Computed values

[PBEsol] TiAl (space group P4/mmm), randomly placed Ti vacancies, 11.8 per 100 lattice sites, or 24% of the Ti sites (remark: the lattice partly rebuilt itself on relaxing; a cell changed shape, which a film might not allow; not fully relaxed): minimum Ti–Ti nearest-neighbor distance = 2.54 Å, minimum Ti–Al nearest-neighbor distance = 2.48 Å, minimum Al–Al nearest-neighbor distance = 2.62 Å
[PBEsol] titanium silicide TiSi (space group Pnma), silicon atoms randomly occupying titanium lattice sites, concentration 6% on the titanium sublattice, 3.1 per 100 sites overall: minimum Ti–Ti nearest-neighbor distance = 3.09 Å, minimum Ti–Si nearest-neighbor distance = 2.49 Å, minimum Si–Si nearest-neighbor distance = 2.27 Å
[PBEsol] titanium nitride TiN (space group Fm3̄m), randomly distributed Ti vacancies, concentration 12% on the titanium sublattice, 5.8 per 100 sites overall: minimum Ti–Ti nearest-neighbor distance = 2.78 Å, minimum Ti–N nearest-neighbor distance = 1.78 Å, minimum N–N nearest-neighbor distance = 2.72 Å
[PBEsol] Al3Ti (space group I4/mmm), randomly placed Ti vacancies, D022 structure, 3.1 per 100 lattice sites, or 12% of the Ti sites: minimum Ti–Ti nearest-neighbor distance = 3.77 Å, minimum Ti–Al nearest-neighbor distance = 2.68 Å, minimum Al–Al nearest-neighbor distance = 2.64 Å